formula  space group  theory  shear modulus μ [GPa]  elastic modulus (E) [GPa]
triclinic VS₂I₂  P1̄, No. 2  r2SCAN+rVV10  10  26
tetragonal Mn₇Pd₉  I4/mmm, No. 139  DFT (r2SCAN)  67  174
monoclinic Ho₃Sc₂S₇  Cm, No. 8  DFT (r2SCAN)  48  121
rhombohedral GaAlO₃  R3̄, No. 148  DFT (r2SCAN)  127  325
rhombohedral Ti₆Ni₇  R3̄m, No. 166  DFT (r2SCAN)  87  225
cubic perovskite strontium chromite  -  DFT (r2SCAN)  114  286
Mn2Ru4GaGe  R-3m  DFT (r2SCAN)  131  331
rhombohedral RbPt₂Te₃  R3̄m, No. 166  r2SCAN+rVV10  16  40